DFT results

Calculations on monoclinic MoO2Br2 in Cc, #9 with derived from perturbation theory for the dielectric response (r2SCAN) yield a refractive index for light polarised along the slowest principal axis of 2.44 and a maximum principal value of the molybdenum Born effective charge tensor of 6.99 e.
With derived from perturbation theory for the dielectric response (r2SCAN), we obtain for tetragonal Ra4PtSe3 in P4/mmm, #123 a refractive index for light polarised along the slowest principal axis of 2.45 and a mean Born dynamical charge on Pt of -2.27 e.
Calculations on rhombohedral PbBi2Se4 in R-3m, #166 with derived from perturbation theory for the dielectric response (r2SCAN) yield a refractive index for light polarised along the slowest principal axis of 4.21 and a mean Born dynamical charge on Pb of 4.33 e.
Calculations on orthorhombic WOI3 in Immm, #71 with derived from perturbation theory for the dielectric response (r2SCAN) yield a refractive index for light polarised along the slowest principal axis of 3.77 and a maximum principal value of the tungsten Born effective charge tensor of 11.36 e.
With derived from perturbation theory for the dielectric response (r2SCAN), we obtain for rhombohedral CaSb2Te4 in R-3m, #166 a refractive index for light polarised along the slowest principal axis of 4.43 and a mean Born dynamical charge on Sb of 5.30 e.
Calculations on ScTeCl in Pmmn with derived from perturbation theory for the dielectric response (r2SCAN) yield a refractive index for light polarised along the slowest principal axis of 3.02 and a maximum principal value of the scandium Born effective charge tensor of 5.18 e.
Calculations on K6PdTe2 in P-62m with derived from perturbation theory for the dielectric response (r2SCAN) yield a refractive index for light polarised along the slowest principal axis of 2.15 and a mean Born dynamical charge on Pd of -1.46 e.
Calculations on monoclinic LiInGe2Se4 in C2/m, #12 with derived from perturbation theory for the dielectric response (r2SCAN) yield a refractive index for light polarised along the slowest principal axis of 3.91 and a mean Born dynamical charge on In of 5.00 e.
With derived from perturbation theory for the dielectric response (r2SCAN), we obtain for tetragonal HfS2 in P4_2/mnm, #136 a refractive index for light polarised along the slowest principal axis of 3.22 and a maximum principal value of the hafnium Born effective charge tensor of 7.53 e.
With derived from perturbation theory for the dielectric response (r2SCAN), we obtain for orthorhombic BiSeBr in Pnma, #62 a refractive index for light polarised along the slowest principal axis of 3.25 and a mean Born dynamical charge on Bi of 4.97 e.
Calculations on monoclinic PdGeS3 in C2/m, #12 with derived from perturbation theory for the dielectric response (r2SCAN) yield a refractive index for light polarised along the slowest principal axis of 3.05 and a mean Born dynamical charge on Pd of 0.78 e.
With derived from perturbation theory for the dielectric response (r2SCAN), we obtain for cubic Rb2ZrBr6 in Fm-3m, #225 a refractive index for light polarised along the slowest principal axis of 1.85 and a maximum principal value of the zirconium Born effective charge tensor of 4.56 e.
With derived from perturbation theory for the dielectric response (r2SCAN), we obtain for rhombohedral AgVO3 in R3c, #161 a refractive index for light polarised along the slowest principal axis of 2.85 and a maximum principal value of the vanadium Born effective charge tensor of 7.02 e.